{"formula": "Co1 Cu1 (11-20) surface", "sg": "P-6m2, no. 187", "case": "7.4-Å-thick slab", "xc": "GGA-PBE", "DOS within ~0.2 eV of EF [states/eV per atom]": 1.103, "degree of spin polarisation around EF [%]": -69.66, "max. atomic spin moment ms [μB]": 1.847}
{"formula": "Al2 Hf1 O6 Pb1 (11-20) surface", "sg": "P-3m1, no. 164", "case": "7.0-Å-thick slab", "xc": "GGA-PBE", "surface energy per unit area [J/m^2]": 0.41}
{"formula": "Fe1 Ni4 Pt2", "sg": "R-3m, no. 166", "xc": "GGA-PBE", "formation energy [eV per atom]": -0.01}
{"formula": "Ag2 Al1 As2 Ga1 I2 (100) surface", "sg": "C2, no. 5", "case": "6.1-Å-thick slab", "xc": "GGA-PBEsol", "theoretical VBM–CBM gap [eV]": 1.15}